First-principles data

crystal & symmetry & case & method & remark & result \\
\hline
tetragonal WNb$_8$ & I4/mmm & - & DFT-r2SCAN & - & volume 17.7 Å3/atom \\
Ca4AuAgN2 & Pm & neutral Ca vacancy (site 1 of 4), 32-atom cell, from the pure elements & PET-OMat-S (machine-learned potential) & - & defect formation energy 3.77 eV \\
Ti2PSe2 & R-3m & sheet, 2 layers & r2SCAN+D3(BJ) & - & near-Fermi-level density of states (DOS, window half-width ≈ 0.2 eV) 0.389 states/eV per atom \\
orthorhombic ZnCdSe$_2$ & Pmn2$_1$ & - & optPBE-vdW & - & volume 26.9 Å3/atom \\
SrAg2GaSn & Imm2 & - & DFT-HSE06 & - & calculated VBM–CBM gap 0.00 eV \\
orthorhombic NiB & Cmcm & As substitutional on Ni, substituted fraction x = 1/12 & MS-B86bl & doubtful: it includes the strain energy of another functional's geometry & substitution energy 4.79 eV \\
SrMgZn2 & R-3m & - & DFT-r2SCAN & - & near-Fermi-level density of states (DOS, window half-width ≈ 0.2 eV) 0.514 states/eV per atom; mean Fermi speed 5.901 10⁵ m/s \\
orthorhombic Tl$_4$Br$_3$At & Cmmm & In substitutional on Tl (next to 2 At and 4 Br), substituted fraction x = 1/16 & DFT-r2SCAN & - & substitution energy 0.50 eV \\